Simulation summary

Calculations on tetragonal SrPdCuSi2 (I-4m2) with r2SCAN yield a (ρλ)_max (worst transport axis) of 13.2 ×10⁻¹⁶ Ω m².
Calculations on tetragonal MgHf3Mn2 (P4/mmm) with r2SCAN yield a (ρλ)_max (worst transport axis) of 45.6 ×10⁻¹⁶ Ω m².
Calculations on NiSnSe4 (C2/m) with r2SCAN+rVV10 yield a (ρλ)_max (worst transport axis) of 235 ×10⁻¹⁶ Ω m².
With r2SCAN, we obtain for Sc2NiCu6 (C2/m) a (ρλ)_max (worst transport axis) of 18.6 ×10⁻¹⁶ Ω m².